Simulation summary

Y2SiSe [No. 141] (temperature: 300) was studied in HSE06 hybrid DFT (remark: without scattering by electrons; metallic, and in good metals electrons carry most of the heat; the lattice part leaves out scattering by electrons, so may be too high), where its lattice thermal conductivity in its best direction at 300 K by the Boltzmann equation in HSE06 equals 22.11 W/(m K), its mean lattice thermal conductivity with one isotope of each element at 300 K by the Boltzmann equation in HSE06 equals 21.68 W/(m K), its lattice thermal conductivity along a at 300 K by the Boltzmann equation in HSE06 equals 22.11 W/(m K), its lattice thermal conductivity along b at 300 K by the Boltzmann equation in HSE06 equals 22.11 W/(m K) and its lattice thermal conductivity along c at 300 K by the Boltzmann equation in HSE06 equals 18.06 W/(m K).

Within HSE06 hybrid DFT, KCuTe2 [No. 14] (temperature: 300) is found to have a lattice thermal conductivity in its best direction at 300 K by the Boltzmann equation in HSE06 of 0.99 W/(m K), a mean lattice thermal conductivity with one isotope of each element at 300 K by the Boltzmann equation in HSE06 of 0.77 W/(m K), a share of the heat-carrying phonons' scattering that is by four-phonon collisions at 300 K by the Boltzmann equation in HSE06 of 11.1 %, a free path beyond which half of the heat is carried at 300 K by the Boltzmann equation in HSE06 of 19.7 nm, a lattice thermal conductivity along a at 300 K by the Boltzmann equation in HSE06 of 0.99 W/(m K) and a lattice thermal conductivity along b at 300 K by the Boltzmann equation in HSE06 of 0.96 W/(m K).

Within HSE06 hybrid DFT, GaAl2P3 [No. 44] (temperature: 300, grain: 20) is found to have a lattice thermal conductivity in its best direction at 300 K by the Boltzmann equation in HSE06 of 55.22 W/(m K), a mean lattice thermal conductivity with one isotope of each element at 300 K by the Boltzmann equation in HSE06 of 47.38 W/(m K), a share of the heat-carrying phonons' scattering that is by four-phonon collisions at 300 K by the Boltzmann equation in HSE06 of 5.3 %, a free path beyond which half of the heat is carried at 300 K by the Boltzmann equation in HSE06 of 342.8 nm, a lattice thermal conductivity along a at 300 K by the Boltzmann equation in HSE06 of 55.22 W/(m K) and a lattice thermal conductivity along b at 300 K by the Boltzmann equation in HSE06 of 40.73 W/(m K).

Within HSE06 hybrid DFT, Ca2Ni3O8 [No. 12] (temperature: 300) is found to have a lattice thermal conductivity in its best direction at 300 K by the Boltzmann equation in HSE06 of 25.51 W/(m K), a mean lattice thermal conductivity with one isotope of each element at 300 K by the Boltzmann equation in HSE06 of 21.37 W/(m K), a share of the heat-carrying phonons' scattering that is by four-phonon collisions at 300 K by the Boltzmann equation in HSE06 of 2.5 %, a free path beyond which half of the heat is carried at 300 K by the Boltzmann equation in HSE06 of 73.0 nm, a lattice thermal conductivity along a at 300 K by the Boltzmann equation in HSE06 of 15.43 W/(m K) and a lattice thermal conductivity along b at 300 K by the Boltzmann equation in HSE06 of 22.53 W/(m K).